4H-SiC (P6<sub>3</sub>mc), C-Mg pair (C<sub>i</sub>–Mg<sub>Si</sub>), 4H polytype, charge +1, spin 1/2, on the quasi-cubic site of Si, about Cs symmetry, nucleus: Si with 4 C at 1.87 to 1.95 Å, 3.04 Å from the atom with the most spin, mean of 2 alike
functional: PBEsol on HSE06 geometries
remark: the isotropic part lacks core polarization
²⁹Si Fermi contact term: -11.4 MHz
²⁹Si dipolar hyperfine coupling T (A∥ = a<sub>iso</sub> + 2T): -1.99 MHz

diamond cubic Si (Fd-3m), Pt on Si's site next to S on Si's site, charge +1, spin 1/2, about C1 symmetry, nucleus: Si with 4 Si at 2.35 to 2.37 Å, 5.97 Å from the atom with the most spin
functional: PBEsol on HSE06 geometries
remark: the isotropic part lacks core polarization
²⁹Si Fermi contact term: -14.5 MHz
²⁹Si dipolar hyperfine coupling T (A∥ = a<sub>iso</sub> + 2T): -2.42 MHz